Calculated properties

Si-H bond of Si(SiH3)(OH)2-H, a model cluster for silicon, oxidized by aqueous H2O2 in the presence of HF, 3 more explicit waters, c(etchant) = 1 mol/L, etchant preassembled, oxidation in multiple steps | ωB97M-V/C-PCM//B3LYP-D4 (remark: this method missed its lab check; probably too high, as this functional overestimates saddles with a long O-O bond) | activation free energy at 25 °C (largest rise from the reactants or any earlier minimum): 112.7 kJ mol⁻¹ | log10 of the Eyring rate constant per bond (s⁻¹) at 25 °C and 1 M preassociated etchant: -7.0
NH3-promoted aqueous-phase hydrolysis of the Si-O linkage in the Si(OSiH3)3-OH cluster representing SiO2, extra explicit waters: 3, etchant: 1 M, mechanism: associative, path: alternative to the lowest found | r²SCAN-D4/SMD//B3LYP-D4 (remark: this method missed its lab check) | activation free energy at 25 °C (largest rise from the reactants or any earlier minimum): 59.9 kJ mol⁻¹
aqueous cleavage of the Ge-Si bond of Ge(OH)-Si at a corner of a ten-atom cage cut from silicon and capped with H, as on a (111) face, with Si elsewhere (a cluster model of SiGe) by OH⁻, extra explicit waters: 3, etchant: 1 M, mechanism: associative | PBE0-D3(BJ)/SMD//B3LYP-D4 (remark: this method missed its lab check; ωB97M-V's barriers for Ge and SiGe are far above those from measured etch rates) | activation free energy at 25 °C (largest rise from the reactants or any earlier minimum): 95.9 kJ mol⁻¹ | log10 of the pseudo-first-order Eyring rate constant per bond in s⁻¹ at 25 °C and 1 mol/L etchant: -4.0
aqueous cleavage of the Si-C bond of SiF3-CH2SiH3 (a cluster model of SiC or SiCO) by water (helped by ethylenediamine), extra explicit waters: 3, etchant: 1 M, mechanism: associative | LC-ωPBE-D3(BJ)/SMD//B3LYP-D4 (remark: this method missed its lab check) | activation free energy at 25 °C (largest rise from the reactants or any earlier minimum): 141.9 kJ mol⁻¹ | log10 of the pseudo-first-order Eyring rate constant per bond in s⁻¹ at 25 °C and 1 mol/L etchant: -12.1
breaking of the Si-Ge bond in a cluster model of SiGe, SiF3-Ge(SiH3)3, on reaction with HF in the aqueous phase, extra explicit waters: 3, etchant: 1 M, mechanism: associative | ωB97M-V/SMD//B3LYP-D4 (remark: this method missed its lab check; B3LYP-D4 and ωB97M-V disagree, so the saddle may be misplaced; ωB97M-V's barriers for Ge and SiGe are far above those from measured etch rates) | activation free energy at 25 °C (largest rise from the reactants or any earlier minimum): 62.5 kJ mol⁻¹ | log10 of the pseudo-first-order Eyring rate constant per bond in s⁻¹ at 25 °C and 1 mol/L etchant: 1.8 | common logarithm of the per-bond second-order rate constant k2 in L mol⁻¹ s⁻¹ (Eyring theory, 25 °C, infinite dilution): 1.8
aqueous cleavage of the Ge-Ge bond of Ge(OH)2-Ge on an edge of a ten-atom cage cut from germanium and capped with H, as on a (100) face (a cluster model of germanium) by OH⁻, extra explicit waters: 3, etchant: 1 M, mechanism: associative | PBE0-D3(BJ)/SMD//B3LYP-D4 (remark: this method missed its lab check; ωB97M-V's barriers for Ge and SiGe are far above those from measured etch rates) | activation free energy at 25 °C (largest rise from the reactants or any earlier minimum): 74.1 kJ mol⁻¹ | log10 of the pseudo-first-order Eyring rate constant per bond in s⁻¹ at 25 °C and 1 mol/L etchant: -0.2
nucleophilic cleavage of the Si–O bond in Si(OH)3-OH by aqueous F⁻, extra explicit waters: 2, etchant: 1 M, mechanism: associative | r²SCAN-D4/SMD//B3LYP-D4 (remark: this method missed its lab check) | activation free energy at 25 °C (largest rise from the reactants or any earlier minimum): 61.5 kJ mol⁻¹ | log10 of the pseudo-first-order Eyring rate constant per bond in s⁻¹ at 25 °C and 1 mol/L etchant: 2.0
wet-chemical Ge-Si bond oxidation in SiGe (Ge(OH)3-SiH3 cluster) by aqueous H2O2 containing NH3, 3 more explicit waters, c(etchant) = 1 mol/L, etchant preassembled, oxidation in multiple steps | PBE0-D3(BJ)/SMD//B3LYP-D4 (remark: this method missed its lab check; ωB97M-V's barriers for Ge and SiGe are far above those from measured etch rates) | activation free energy at 25 °C (largest rise from the reactants or any earlier minimum): 42.8 kJ mol⁻¹ | log10 of the Eyring rate constant per bond (s⁻¹) at 25 °C and 1 M preassociated etchant: 5.3
aqueous cleavage of the Si-O bond of Si(OH)3-OC2H5 (a cluster model of deposited SiO2) by water, in pure water, 3 extra waters treated explicitly, associative pathway other than the most favorable one found | r²SCAN-D4/SMD//B3LYP-D4 (remark: this method missed its lab check) | activation free energy at 25 °C (largest rise from the reactants or any earlier minimum): 80.3 kJ mol⁻¹
reaction of HF and H3O⁺ in water with Si(SiH3)(OH)2-H that breaks its Si-H bond (a cluster representing silicon), explicit solvation by 3 extra waters, 1 molar etchant in preassociated form, associative channel | r²SCAN-D4/SMD//B3LYP-D4 (remark: this method missed its lab check) | activation free energy at 25 °C (largest rise from the reactants or any earlier minimum): 49.5 kJ mol⁻¹ | log10 of the Eyring rate constant per bond (s⁻¹) at 25 °C and 1 M preassociated etchant: 4.1
Si-N bond scission by aqueous H3PO4 in Si(NH2)2(OH)-NHSiH3 (a model cluster for Si3N4), extra explicit waters: 6, etchant: 1 M, mechanism: associative | ωB97M-V/C-PCM//B3LYP-D4 (remark: this method missed its lab check; probably overstates the barrier, as another protonated group would leave first; another path, with a much lower barrier, may be taken instead; ωB97M-V's Si-N barriers are far below those from measured etch rates) | activation free energy at 25 °C (largest rise from the reactants or any earlier minimum): 38.5 kJ mol⁻¹ | log10 of the pseudo-first-order Eyring rate constant per bond in s⁻¹ at 25 °C and 1 mol/L etchant: 6.1
aqueous F⁻ cleavage of the B-N bond of the B(NH2)2-NHB(NH2)2 cluster, a model of boron nitride, extra explicit waters: 3, etchant: 1 M, mechanism: associative | ωB97M-V/SMD//B3LYP-D4 (remark: this method missed its lab check) | activation free energy at 25 °C (largest rise from the reactants or any earlier minimum): 120.1 kJ mol⁻¹ | log10 of the pseudo-first-order Eyring rate constant per bond in s⁻¹ at 25 °C and 1 mol/L etchant: -8.2 | common logarithm of the per-bond second-order rate constant k2 in L mol⁻¹ s⁻¹ (Eyring theory, 25 °C, infinite dilution): -8.2
aqueous-phase Si–C scission by F⁻ in the SiF3-CH2Si(OH)3 cluster model of SiC or SiCO, extra explicit waters: 3, etchant: 1 M, mechanism: associative, path: alternative to the lowest found | ωB97M-V/C-PCM//B3LYP-D4 (remark: this method missed its lab check; the vibrations don't confirm a saddle) | activation free energy at 25 °C (largest rise from the reactants or any earlier minimum): 129.5 kJ mol⁻¹
Si-N bond scission by aqueous HF in SiF3-NHSiH3 (a model cluster for Si3N4), 1 additional explicit water molecule(s), etchant 1 mol/L, associative pathway | ωB97M-V/C-PCM//B3LYP-D4 (remark: this method missed its lab check; rough, as its top isn't a saddle; ωB97M-V's Si-N barriers are far below those from measured etch rates) | activation free energy at 25 °C (largest rise from the reactants or any earlier minimum): 64.5 kJ mol⁻¹ | log10 of the pseudo-first-order Eyring rate constant per bond in s⁻¹ at 25 °C and 1 mol/L etchant: 1.5
cluster-model (Si10, H-capped, (100)-like) edge Si(OH)F-Si bond under oxidation by H2O2 with HF in aqueous solution, 3 additional explicit solvent waters, etchant standard state 1 mol/L, etchant pieces together from the start, non-lowest alternative, multistep oxidation | LC-ωPBE-D3(BJ)/SMD//B3LYP-D4 (remark: this method missed its lab check) | activation free energy at 25 °C (largest rise from the reactants or any earlier minimum): 88.0 kJ mol⁻¹
aqueous oxidation of the Si-H bond of Si(OH)3-H by peracetic acid with HF, 3 more explicit waters, c(etchant) = 1 mol/L, etchant preassembled, oxidation in multiple steps | ωB97M-V/C-PCM//B3LYP-D4 (remark: this method missed its lab check) | activation free energy at 25 °C (largest rise from the reactants or any earlier minimum): 108.2 kJ mol⁻¹ | log10 of the Eyring rate constant per bond (s⁻¹) at 25 °C and 1 M preassociated etchant: -6.2
aqueous cleavage of the In-O bond of In(OH)2(H2O)-OZn(OH)(H2O)2 (a cluster model of an oxide of In, Ga, Zn or Sn, such as IGZO or ITO) by acid hydrolysis with H3O⁺, 3 extra explicit H2O, [etchant] = 1 M, hydrolysis pathway | PBE0-D3(BJ)/SMD//B3LYP-D4 (remark: this method missed its lab check; the metal has fewer neighbors than in many solids, so may react far more easily than its film; the metal may hold too few waters; ωB97M-V's barriers on metals are below measured ones; forms with a further bridge, which can be much lower, were left out) | activation free energy at 25 °C (largest rise from the reactants or any earlier minimum): 30.6 kJ mol⁻¹ | log10 of the pseudo-first-order Eyring rate constant per bond in s⁻¹ at 25 °C and 1 mol/L etchant: 7.4
Si–H bond oxidation in Si(OH)3-H by aqueous H2SO5, 3 more explicit waters, c(etchant) = 1 mol/L, etchant preassembled, oxidation in multiple steps | ωB97M-V/SMD//B3LYP-D4 (remark: this method missed its lab check) | activation free energy at 25 °C (largest rise from the reactants or any earlier minimum): 100.1 kJ mol⁻¹ | log10 of the Eyring rate constant per bond (s⁻¹) at 25 °C and 1 M preassociated etchant: -4.7
oxidation of the Ge–Si bond in the SiGe cluster model GeH2(SiH3)-SiH3 by HO2⁻ in water, 4 additional explicit water molecules, 1 M etchant, stepwise oxidation, alternative to the lowest pathway found | LC-ωPBE-D3(BJ)/SMD//B3LYP-D4 (remark: this method missed its lab check; ωB97M-V's barriers for Ge and SiGe are far above those from measured etch rates) | activation free energy at 25 °C (largest rise from the reactants or any earlier minimum): 78.4 kJ mol⁻¹
Si–C bond scission in Si(CH3)(OH)2-CH3, a molecular model of low-k organosilicate glass, via acidic hydrolysis with H3O⁺ in water, with 3 extra explicit water molecules and 1 M etchant, via a direct route with no adduct, other than the lowest route identified | r²SCAN-D4/SMD//B3LYP-D4 (remark: this method missed its lab check; probably too high, as the hydronium must stay beside the bond) | activation free energy at 25 °C (largest rise from the reactants or any earlier minimum): 160.3 kJ mol⁻¹
cleavage of the Si–O bond in Si(CH3)(OH)2-OSi(OH)3, a molecular model of low-k organosilicate glass, by aqueous H3PO4 + H3O⁺, associative alternative to the most favorable pathway found, 1 M etchant as a preformed complex, 3 added explicit waters | LC-ωPBE-D3(BJ)/SMD//B3LYP-D4 (remark: this method missed its lab check) | activation free energy at 25 °C (largest rise from the reactants or any earlier minimum): 80.4 kJ mol⁻¹
hydrolysis of the Si–N bond in the silicon nitride cluster model Si(NH2)2(OH)-NHSiH3 by water in aqueous solution, pure water, 4 explicit water molecules added, via the associative pathway | LC-ωPBE-D3(BJ)/SMD//B3LYP-D4 (remark: this method missed its lab check; ωB97M-V's Si-N barriers are far below those from measured etch rates) | activation free energy at 25 °C (largest rise from the reactants or any earlier minimum): 55.5 kJ mol⁻¹ | log₁₀(k_TST/s⁻¹) per bond (pure H₂O, 25 °C): 3.1
aqueous OH⁻ etching of the Si–Si bond in SiF3-SiH2BH3⁻, a cluster model of B-doped Si, extra explicit waters: 3, etchant: 1 M, mechanism: associative | DLPNO-CCSD(T)/CBS//B3LYP-D4 plus ωB97M-V/SMD solvation (remark: this method missed its lab check; continuum solvation is poor at so high a charge) | activation free energy at 25 °C (largest rise from the reactants or any earlier minimum): 122.6 kJ mol⁻¹ | log10 of the pseudo-first-order Eyring rate constant per bond in s⁻¹ at 25 °C and 1 mol/L etchant: -8.7
Si–Si bond oxidation in SiH(SiH3)2-SiH3 (Si cluster model) by aqueous HO2⁻, 6 more waters included explicitly, 1 mol dm⁻³ etchant, oxidation proceeds stepwise | r²SCAN-D4/SMD//B3LYP-D4 (remark: this method missed its lab check) | activation free energy at 25 °C (largest rise from the reactants or any earlier minimum): 40.4 kJ mol⁻¹ | log10 of the pseudo-first-order Eyring rate constant per bond in s⁻¹ at 25 °C and 1 mol/L etchant: 5.7
breaking of the Ga-N bond in a cluster model of GaN, Ga(OH)2(H2O)-NHGa(OH)2(H2O), on reaction with H2SO4 in the aqueous phase, with 3 extra waters treated explicitly, 1 mol L⁻¹ preassembled etchant, metal first coordinates the incoming group | PBE0-D3(BJ)/SMD//B3LYP-D4 (remark: this method missed its lab check; the metal has fewer neighbors than in many solids, so may react far more easily than its film; the metal may hold too few waters; ωB97M-V's barriers on metals are below measured ones; forms with a further bridge, which can be much lower, were left out) | activation free energy at 25 °C (largest rise from the reactants or any earlier minimum): 69.6 kJ mol⁻¹ | log10 of the Eyring rate constant per bond (s⁻¹) at 25 °C and 1 M preassociated etchant: 0.6
aqueous cleavage of the Si-O bond of Si-OH at a corner of the cage Si4O6, whose other corners bear H (a cluster model of SiO2) by F⁻, extra explicit waters: 3, etchant: 1 M, mechanism: associative, path: alternative to the lowest found | PBE0-D3(BJ)/SMD//B3LYP-D4 (remark: this method missed its lab check) | activation free energy at 25 °C (largest rise from the reactants or any earlier minimum): 115.8 kJ mol⁻¹
wet-chemical Ge-Si bond oxidation in SiGe (Ge(OH)3-SiH3 cluster) by aqueous H2O2 containing HCl, 3 more explicit waters, c(etchant) = 1 mol/L, etchant preassembled, oxidation in multiple steps | LC-ωPBE-D3(BJ)/SMD//B3LYP-D4 (remark: this method missed its lab check; ωB97M-V's barriers for Ge and SiGe are far above those from measured etch rates) | effective activation Gibbs energy at 25 °C (maximum rise above the lowest preceding minimum, reactants and off-path minima included): 109.8 kJ mol⁻¹ | log10 of the Eyring rate constant per bond (s⁻¹) at 25 °C and 1 M preassociated etchant: -6.4
wet-chemical Si-Ge bond oxidation in SiGe (SiH2(OH)-GeH3 cluster) by aqueous H2O2 containing NH3, 3 more explicit waters, c(etchant) = 1 mol/L, etchant preassembled, oxidation in multiple steps | ωB97M-V/SMD//B3LYP-D4 (remark: this method missed its lab check; ωB97M-V's barriers for Ge and SiGe are far above those from measured etch rates) | activation free energy at 25 °C (largest rise from the reactants or any earlier minimum): 45.6 kJ mol⁻¹ | log10 of the Eyring rate constant per bond (s⁻¹) at 25 °C and 1 M preassociated etchant: 4.8
InCl2(H2O)-NH2 + Br2 reaction in water (In–N bond oxidation, cluster model of InN), 3 more waters included explicitly, 1 mol dm⁻³ etchant, oxidation proceeds stepwise | ωB97M-V/SMD//B3LYP-D4 (remark: this method missed its lab check; rough, as its top isn't a saddle; the metal has fewer neighbors than in many solids, so may react far more easily than its film; the metal may hold too few waters; ωB97M-V's barriers on metals are below measured ones) | activation free energy at 25 °C (largest rise from the reactants or any earlier minimum): 69.8 kJ mol⁻¹ | log10 of the pseudo-first-order Eyring rate constant per bond in s⁻¹ at 25 °C and 1 mol/L etchant: 0.6
rupture of the B–O bond of B(OH)2-OSi(OH)3 (a molecular model of borosilicate glass) by the OH⁻ anion in water, 1 additional explicit water molecule(s), etchant 1 mol/L, associative pathway | LC-ωPBE-D3(BJ)/SMD//B3LYP-D4 (remark: this method missed its lab check; with so few waters the barrier may be far off) | activation free energy at 25 °C (largest rise from the reactants or any earlier minimum): 53.9 kJ mol⁻¹ | log10 of the pseudo-first-order Eyring rate constant per bond in s⁻¹ at 25 °C and 1 mol/L etchant: 3.3
Ge–Ge scission by HF in aqueous media (germanium modeled as the Ge(GeH3)(OH)2–GeH3 cluster), extra explicit waters: 4, etchant: 1 M, mechanism: associative | ωB97M-V/C-PCM//B3LYP-D4 (remark: this method missed its lab check; ωB97M-V's barriers for Ge and SiGe are far above those from measured etch rates) | activation free energy at 25 °C (largest rise from the reactants or any earlier minimum): 139.3 kJ mol⁻¹ | log10 of the pseudo-first-order Eyring rate constant per bond in s⁻¹ at 25 °C and 1 mol/L etchant: -11.6
the aqueous cleavage of the Ge-Si bond of Ge(OH)2-Si on an edge of a ten-atom cage cut from silicon and capped with H, as on a (100) face, with Si elsewhere (a cluster model of SiGe) by water, 3 further explicit waters, in pure water, an alternative to the lowest path found, associative path | PBE0-D3(BJ)/SMD//B3LYP-D4 (remark: this method missed its lab check; ωB97M-V's barriers for Ge and SiGe are far above those from measured etch rates) | activation free energy at 25 °C (largest rise from the reactants or any earlier minimum): 131.1 kJ mol⁻¹